Calculated properties

orthorhombic AuIrLa₃ (space group Cmcm, no. 63); DFT-r2SCAN; Ir-site Vzz: 6.74 ×10²¹ V/m²; electric field gradient asymmetry η at the iridium nucleus: 0.92; size of the Ir NMR quadrupolar coupling CQ: 133 MHz; highest Ir NQR frequency: 75.3 MHz; Au-site Vzz: -26.5 ×10²¹ V/m²; electric field gradient asymmetry η at the gold nucleus: 0.12
La2Co2SnC (space group Immm); r2SCAN + spin-orbit coupling; m_orb(La) for M ∥ b: -0.006 Bohr magnetons; m_orb(Sn) for M ∥ b: 0.001 Bohr magnetons; m_orb(La) for M ∥ a: -0.007 Bohr magnetons; m_orb(Sn) for M ∥ a: 0.003 Bohr magnetons